Simulation summary

- HoNiO3 (space group Pnma): DFT-PBE mass density 8.45 g/cm³, signed distance to the hull of all other phases (positive above) -16 meV per atom, DOS at E<sub>F</sub> 0.17 per eV per atom
- TlZn3PTe3 (space group R3m): r2SCAN+rVV10 mass density 6.08 g/cm³, signed distance to the hull of all other phases (positive above) 100 meV per atom, cohesive energy 2.66 eV/atom
- VO (vanadium(II) oxide) (space group R-3m): r2SCAN+U mass density 5.49 g/cm³, signed distance to the hull of all other phases (positive above) 27 meV per atom [measured: VO (rock-salt, Fm-3m): density = 5.758 g/cm³ (287 K)]
- Ta5B3C (space group P63/mcm): DFT-r2SCAN mass density 14.33 g/cm³, signed distance to the hull of all other phases (positive above) 282 meV per atom, cohesive energy 7.87 eV/atom, DOS at E<sub>F</sub> 0.20 per eV per atom